1. zinc-blende GaN (space group F-43m): r²SCAN volumetric mass density 6.11 g/cc, signed distance to the hull of all other phases (positive above) 7 meV/atom, energy of cohesion 4.46 eV/atom; vs observed: density 6.095 g/cm³ (zincblende); GaN (wurtzite, P63mc): cohesive energy 4.48 eV per atom
2. V2Cl5F (space group Fdd2): r²SCAN volumetric mass density 2.71 g/cc, energy of cohesion 3.98 eV/atom